Simulation summary

fluorinated m-HfO2(001) with 7.6 bridging F/nm², surface Hf atom (bonded to 4 O and 2 F, and to F of the adsorbate; 1.5 Å below the adsorbate-free surface's top heavy atom) beside reacted NF3 (split into NO (with O from the slab, with no bond to the surface) and 3 × F (on Hf)), θ = 0.95 nm⁻² by PBEsol ΔSCF on r2SCAN+rVV10 geometries (remark: its lab check passed, but had no case like this; one of several forms of this termination; the surface is metastable, as it has a lower form; other products may be lower; less sure for a transition metal in a compound) => core-level Hf 4f7/2 binding-energy shift (relative to the substrate's own line) 0.95 eV